First-principles data

| crystal | system | functional | remark | result |
|---|---|---|---|---|
| Si(111) with every top Si atom bearing a single F | etch step (*Si)3SiF + ClF(g) → (*Si)2SiF2 + *SiCl (ClF breaking the Si-Si back bond), periodic surface cell, 1.15 nm² in area | rev-vdW-DF2//r2SCAN+rVV10 | not checked against measurements | energy of adsorption before the reaction step (negative if bound) -0.12 eV |
| single-silanol-terminated (101) surface of α-cristobalite SiO₂ with a hydroxyl density of 4.9 nm⁻² | etch step (*O)3SiCl + HF(g) → (*O)2SiClF + *OH (HF breaking the Si-O back bond), simulation box with 1.63 nm² in-plane area | HSE06-D3(BJ)//r2SCAN+rVV10 | not checked against measurements | energy change on adsorption of the intact reactant (negative if bound) -0.60 eV; reaction energy ΔEr (product relative to isolated reactants) 0.68 eV; reaction energy at the most favourable site found (product relative to separated reactants) -0.31 eV |